Simulation summary

## InGaZnO4 in the amorphous state, Zn atom (bonded to 4 O at 1.92 to 2.07 Å), defect-free, quenched sample 5
HSE06 on r2SCAN geometries results
remark: such values missed their lab check; a learned potential made the glass
quadrupole coupling C_Q of ⁶⁷Zn: -16.8 MHz